Simulation summary

Q: What does HISS give for interstitial H near the interface of GeO2 on Ge(001) (3.7 Å into the amorphous GeO2 from interface 1, bonded to 1 O at charge +1, bonded to 1 O at charge -1) (remark: one site in one model; shallow levels aren't counted; the H stays a proton, with its electrons on the stack's own atoms)?
A: The most stable defect charge state with the Fermi energy at the top of the germanium valence band is 1 e and the q(E$_F$ = E$_C$), Ge is 0.00 e.